Computed values

## one Sr adatom on defective free-standing monolayer 1T-PtSe$_{2}$ (one Pt vacancy), where it lands from above
r2SCAN+rVV10 results
remark: this method missed its lab check; the atom pulls one of the sheet's from its place
z − z$_{mid}$, with z$_{mid}$ the mid-plane of the sheet: 2.69 Å

## one Cd atom on a free-standing GaS monolayer missing one S atom from its upper face, at the transition state for passing through
r2SCAN+rVV10 results
z − z$_{mid}$, with z$_{mid}$ the mid-plane of the sheet: -3.82 Å
net Bader charge of Cd: 0.80 e
Hirshfeld-partitioned spin magnetization on Cd: 0.27 Bohr magnetons
net spin magnetization: 0.0 Bohr magnetons
shortest Cd–S distance d$_{min}$: 2.45 Å
E$_{def}$(sheet): 2.75 eV

## one Sr atom on a free-standing GaSe monolayer missing one Se atom from its upper face, where it lands from above
r2SCAN+rVV10 results
remark: this method missed its lab check
z − z$_{mid}$, with z$_{mid}$ the mid-plane of the sheet: 3.72 Å

## one Y atom on free-standing monolayer 1H-MoTe2 with O in place of one Te of the upper face, at the transition state for passing through
r2SCAN+rVV10 results
z − z$_{mid}$, with z$_{mid}$ the mid-plane of the sheet: -3.74 Å
net Bader charge of Y: 1.56 e
Hirshfeld-partitioned spin magnetization on Y: 0.27 Bohr magnetons
net spin magnetization: 3 Bohr magnetons
shortest Y–Te distance d$_{min}$: 2.69 Å
E$_{def}$(sheet): 3.00 eV

## single Sc atom on suspended single-layer 1H-MoTe$_{2}$ with one V_Te in the top face, at the transition state for passing through
r2SCAN+rVV10 results
z − z$_{mid}$, with z$_{mid}$ the mid-plane of the sheet: -2.36 Å
net Bader charge of Sc: 1.47 e
Hirshfeld-partitioned spin magnetization on Sc: 0.06 Bohr magnetons
net spin magnetization: 1 Bohr magnetons
shortest Sc–Te distance d$_{min}$: 2.60 Å
shortest Sc–Mo distance d$_{min}$: 2.73 Å

## lone vanadium adatom on suspended monolayer 1H-MoTe$_{2}$ with one oxygen dopant replacing an Te atom of the upper face, where it lands from below
r2SCAN+rVV10 results
remark: this method missed its lab check
z − z$_{mid}$, with z$_{mid}$ the mid-plane of the sheet: -3.16 Å

## one Na atom on free-standing monolayer 1H-MoS2 with one S vacancy in the upper face, at 6% biaxial tension, at the transition state for passing through
r2SCAN+rVV10 results
z − z$_{mid}$, with z$_{mid}$ the mid-plane of the sheet: -0.72 Å
net Bader charge of Na: 0.81 e
Hirshfeld-partitioned spin magnetization on Na: 0.03 Bohr magnetons
net spin magnetization: 1 Bohr magnetons
shortest Na–S distance d$_{min}$: 2.38 Å
shortest Na–Mo distance d$_{min}$: 2.59 Å